First-principles data

We ran PBEsol on the (100) facet of Fe2Co (Fmmm, #69) (5.6 Å thick film) and found that its work function is 4.16 eV.
When the (11-20) facet of SrSi2 (P-3m1, #164) (4.0 Å thick film) is calculated with PBE, the work function is 3.79 eV.
When the (10-10) facet of MoAl5 (P6_322, #182) (12.7 Å thick film) is calculated with PBEsol, the work function is 4.13 eV.
We ran PBEsol on the (11-20) facet of ZrVWC2 (R3m, #160) (4.6 Å thick film) and found that its work function is 3.52 eV.
We ran rev-vdW-DF2 on the (110) surface of WGeSi (I4mm) (4.6 Å film) and found that its work function is 4.77 eV.
When a (0001) surface slab of HfTi3 (approx. thickness 9 Å, In instead of the outermost Hf) is calculated with r2SCAN (remark: doubtful), the work function is 4.40 eV.
When the (010) facet of orthorhombic PtSi (Pnma, #62) (7.2 Å thick film) is calculated with PBEsol, the work function is 4.95 eV. In experiments on PtSi (Pnma), the work function is 5.4 eV (300 K).
When the (11-20) facet of CrN (P-6m2, #187) (5.4 Å thick film) is calculated with r²SCAN+rVV10, the work function is 4.71 eV.
When the (110) facet of IrCoAl2 (Fm-3m, #225) (12.4 Å thick film) is calculated with PBEsol, the work function is 5.01 eV.
We ran PW91 on the (11-20) facet of θ-TaN (P-6m2, #187) (10.2 Å thick film) and found that its work function is 4.04 eV. In the lab, TaN (phase not stated) shows a work function of 4.3 eV (film, approximate, gate metal).
When the (010) surface of HfTiGe2 (Amm2) (7.6 Å film) is calculated with AM05, the work function is 3.55 eV.
We ran optB88-vdW on a nanosheet of Ta3NbS8 (P-3m1, #164) (1 monolayer) and found that its work function is 5.47 eV.
When the (100) facet of PtNiSi (I-4m2, #119) (3.9 Å thick film) is calculated with PBE, the work function is 5.11 eV.
We ran WC on the (001) surface of CoNi4 (C2/m) (10.5 Å film) and found that its work function is 4.43 eV.
When the (110) facet of fluorite-type PtAl2 (Fm-3m, #225) (10.4 Å thick film) is calculated with PBEsol, the work function is 4.60 eV.
We ran PBEsol on the (10-10) surface of δ′-NbN (P63/mmc) (10.2 Å film) and found that its work function is 3.74 eV. In experiments on NbN (phase not stated), the work function is 3.92 eV.
We ran PBE on the (110) facet of fcc Co (3.7 Å thick film) and found that its work function is 3.19 eV. In experiments on Co (fcc, Fm-3m), the work function is 5 eV.
When a (010) surface slab of Ta2O5 (approx. thickness 13 Å, Se instead of the outermost O) is calculated with LDA, the work function is 4.63 eV.
We ran optB86b-vdW on the (010) facet of TaWSi4 (Cmmm, #65) (12.0 Å thick film) and found that its work function is 4.47 eV.
We ran r2SCAN on the (100) facet of Li2Sn5 (P4/mbm, #127) (15.3 Å thick film) and found that its work function is 3.77 eV.
We ran PBEsol on a (100) film of GeO2 (about 11 Å thick, with Te for the outermost O) and found that its work function is 5.45 eV.
We ran LDA on a (110) surface slab of MgPd (≈9-Å-thick layer) and found that its work function is 4.32 eV.
We ran PBE+D3(BJ) on the (111) facet of AuGa2 (Fm-3m, #225) (14.3 Å thick film) and found that its work function is 4.22 eV.
When the (100) facet of WMoN2 (Pnnm, #58) (9.9 Å thick film) is calculated with PBEsol, the work function is 4.30 eV.